DFT results

## Sc3In3AlN7 (R3m, #160)
r2SCAN results
static permittivity: 39.9

## Al2S3 (R-3, #148)
LDA results
energy relative to the I41md structure: -84.18 meV/atom

## MgTiIrRh (F-43m, #216)
BEEF-vdW results
volume: 15.0 Å³ per atom

## MgCdGa4O8 (F-43m)
PBEsol results
shear modulus (Hill average): 64.83 GPa
Young's modulus (Hill average): 172.9 GPa
elastic constant C11: 222.7 GPa
elastic constant C12: 148.7 GPa
elastic constant C44: 94.40 GPa

## PdNiSi4 (R-3m, #166)
PET-OMAD-S (machine-learned potential) results
bulk modulus: 136 GPa

## Li2SrSe2 (P-3m1, #164)
PET-OMat-S (machine-learned potential) results
shear modulus (Hill average): 25.93 GPa
Young's modulus (Hill average): 62.98 GPa
elastic constant C11: 69.18 GPa
elastic constant C12: 20.13 GPa
elastic constant C13: 19.09 GPa
elastic constant C33: 75.93 GPa

## BaCaIrAgN (Imma, #74), (001) in-plane biaxial strain of -1%
PET-OMat-S (machine-learned potential) results
volume: 22.9 Å³ per atom

## Ba2ZnSn (Fm-3m)
PBEsol+D3(BJ) results
remark: without LO-TO splitting
top optical phonon: 117 cm⁻¹